Simulation summary

compound & space group & method & HSE06 birefringence & HSE06 refractive index & lab value \\
\hline
cubic indium phosphide & F-43m, #216 & HSE06, on the structure from r²SCAN+rVV10, of the electrons alone, at long wavelengths & 0.000 & 3.010 & refractive index = 3.29 (at 1000 nm) \\